Simulation summary

| Crystal | Method | Remark | Valence offset (film less substrate) [eV] | Conduction offset (film less substrate) [eV] |
|---|---|---|---|---|
| MgCl2(0001) [P-3m1]/GaS(0001) [P6_3/mmc] junction | r²SCAN+rVV10 with HSE06 band edges | - | -2.90 | 1.83 |
| SrO(100) [Fm-3m]/Sr2Si(001) [Pnma] junction | r²SCAN+rVV10 with HSE06 band edges | - | -3.66 | 0.327 |
| NaCl(100) [Fm-3m]/PbS(100) [Fm-3m] junction | r²SCAN+rVV10 with HSE06 band edges | - | -3.44 | 2.80 |
| PbI2(0001) [P6_3mc] [4H polytype]/SnO(001) [P4/nmm] junction | r²SCAN+rVV10 with HSE06 band edges | - | -2.13 | -0.169 |
| F-43m GaSb(111)A on P6322 BaAl2O4(0001) | r²SCAN+rVV10 with HSE06 band edges | - | 4.37 | -0.646 |
| P4/nmm PrOI(001) on Pnma CsPbBr3(010) | r²SCAN+rVV10 with HSE06 band edges | 4f levels left out | -1.31 | 1.34 |
| WO3(001) [P4/nmm]/AlGaN2(100) [Pmc2_1] [wurtzite (11-20)] junction | r²SCAN+rVV10 with HSE06 band edges | - | -1.65 | -4.37 |
| Pm-3m KZnF3(100) on F-43m GaAs(100), fit 2 | r²SCAN+rVV10 with HSE06 band edges | - | -3.33 | 1.74 |
| Fd-3m MgAl2O4(100) on Fm-3m MgO(100) | r²SCAN+rVV10 with HSE06 band edges | - | -1.60 | -1.02 |
| NaBr(110) [Fm-3m]/K2PdCl4(201) [P4/mmm] junction | r²SCAN+rVV10 with HSE06 band edges | - | -0.0216 | 2.27 |
| MgNb2O6(100) [Pbcn]/Ta2O5(100) [C2/c] junction | r²SCAN+rVV10 with HSE06 band edges | - | 0.558 | 1.05 |
| Fm-3m SrF2(110) on Fm-3m NaBr(100), fit 3 | r²SCAN+rVV10 with HSE06 band edges | - | -2.70 | 1.03 |
| CaSO4(100) [Cmcm]/MoTe2(0001) [P6_3/mmc] junction | r²SCAN+rVV10 with HSE06 band edges | - | -3.74 | 3.27 |
| TeO2(101) [P4_12_12]/SrMg2Bi2(10-11) [P-3m1] junction | r²SCAN+rVV10 with HSE06 band edges | - | -3.69 | -0.130 |
| CaI2(0001) [P-3m1]/SrBi2Ta2O9(100) [Cmc2_1] junction | r²SCAN+rVV10 with HSE06 band edges | - | 1.91 | 2.45 |
| ZnSe(110) [F-43m]/KNbO3(100) [Amm2] junction, lattice match 4 | r²SCAN+rVV10 with HSE06 band edges | - | 2.20 | 1.25 |
| BeO(10-10) [P6_3mc]/KMgF3(100) [Pm-3m] junction | r²SCAN+rVV10 with HSE06 band edges | - | 1.91 | 1.70 |
| LaOCl(001) [P4/nmm]/Ge(110) [Fd-3m] junction, lattice match 2 | r²SCAN+rVV10 with HSE06 band edges | - | -3.26 | 1.67 |
| CaS(100) [Fm-3m]/Sb2S3(101) [Pnma] junction, lattice match 2 | r²SCAN+rVV10 with HSE06 band edges | - | 0.347 | 1.96 |
| La2O3(0001) [P-3m1]/Th2N2Te(101) [I4/mmm] junction, lattice match 2 | r²SCAN+rVV10 with HSE06 band edges | - | -2.32 | 0.907 |
| NaI(100) [Fm-3m]/MnO(100) [Fm-3m] junction | r²SCAN+rVV10 with HSE06 band edges | - | -1.66 | -0.202 |
| AlN(10-10) [P6_3mc]/SnO2(100) [P4_2/mnm] junction | r²SCAN+rVV10 with HSE06 band edges | - | 0.514 | 3.30 |
| Pnma MoO3(100) on P4/nmm BiOF(001) | r²SCAN+rVV10 with HSE06 band edges | - | -1.80 | -2.80 |
| NaBr(100) [Fm-3m]/CdSnAs2(100) [I-42d] junction | r²SCAN+rVV10 with HSE06 band edges | - | -2.00 | 3.15 |